Computed values

Crystal	Symmetry	Case	Functional	Remark	Surface energy per unit area [J/m²]	measured
SnSi3C4	P3m1, No. 156	(11-20) surface plane, t_film = 4.8 Å	PBEsol	-	2.44	-
cadmium	Fm-3m, No. 225	(111) surface plane, t_film = 7.6 Å	PW91	doubtful: it includes the strain energy of another functional's geometry	0.22	Cd (phase not stated): mean surface energy 0.67 J/m² (573 K)
Nb5CN4	I4/m, No. 87	(001) surface plane, t_film = 8.8 Å	r²SCAN	doubtful: it includes the strain energy of another functional's geometry	1.20	-
wurtzite GaN	P63mc	(10-10) surface, 11.2 Å film	PBE	-	1.56	-
Co2W2CSe	Pmn21, No. 31	(100) surface plane, t_film = 7.6 Å	PBEsol	-	1.56	-
TaVC2	P4/mmm, No. 123	(110) surface plane, t_film = 6.5 Å	PBE	-	1.38	-
Mo2W	Fmmm, No. 69	(010) surface plane, t_film = 4.4 Å	SevenNet-l3i5 (machine-learned potential)	-	2.57	-
antifluorite K2PtCl6	Fm-3m	(110) surface, 3.4 Å film	BLYP	doubtful: it includes the strain energy of another functional's geometry	0.13	-
Heusler SnFe2Ti	-	(110) surface plane, t_film = 10.5 Å	SevenNet-l3i5 (machine-learned potential)	-	1.23	-
MoW2Ta2	Fmm2, No. 42	(010) surface plane, t_film = 9.1 Å	PBE	doubtful: it includes the strain energy of another functional's geometry	2.78	-
ZnMgTe2	P3m1, No. 156	(11-20) surface plane, t_film = 4.4 Å	PET-MAD-S 1.6 (machine-learned potential)	-	0.28	-
chalcopyrite MgSiAs2	I-42d	(110) surface, 6.3 Å film	PBEsol+D3(BJ)	doubtful: it includes the strain energy of another functional's geometry	1.00	-
MnCoAs2	Pmn21, No. 31	(100) surface plane, t_film = 5.2 Å	PBE	-	1.14	-
NiCoFe2	Pmmm, No. 47	(110) surface plane, t_film = 8.2 Å	EAM (force field)	-	1.59	-
AlInAsSb	R3m, No. 160	(11-20) surface plane, t_film = 4.4 Å	PBEsol	doubtful: it includes the strain energy of another functional's geometry	0.41	-
Mo3B2	P4/mbm, No. 127	(100) surface plane, t_film = 9.0 Å	MACE-MPA-0 (machine-learned potential)	-	3.15	-